{"compound": "ordered K₀.₅Na₀.₅SrBr₃", "space_group": "No. 146", "system": "neutral Va_Br center (site 2 of 2), supercell size: 30 atoms", "method": "DFT-HSE06", "calculated widest gap in the density of states around E_F [eV]": 4.031, "calculated energy gap between occupied and unoccupied states [eV]": 0.615, "total spin magnetic moment of the cell [μB]": 1, "largest atomic spin magnetic moment [μB]": 0.054}
{"compound": "ordered Ge₀.₁₂₅Si₀.₈₇₅", "space_group": "No. 1", "system": "Al_Si center (site 6 of 14), substitution level 1/28", "method": "DFT-r2SCAN", "calculated widest gap in the density of states around E_F [eV]": 0.599, "calculated energy gap between occupied and unoccupied states [eV]": 0.000}